Computed values

At the HSE06 on r2SCAN geometries level, an O atom (bonded to 2 In and 1 Ga; 3.31 Å from the defect) at an O vacancy holding one H (charge -1; as H on metal; the missing O was bonded to 2 In and 1 Zn; nearest metals In at 1.9 Å, Zn at 2.2 Å, In at 2.2 Å, Ga at 3.3 Å and Ga at 3.6 Å) in amorphous InGaZnO₄ (remark: such values missed their lab check; a learned potential made the glass; it may ionize in a larger cell; metals trap two of the electrons, and in HSE06 such forms are almost never as stable as charge +1; includes a lasting rearrangement of the glass) shows a ¹⁷O quadrupolar coupling constant C_Q of 3.56 MHz.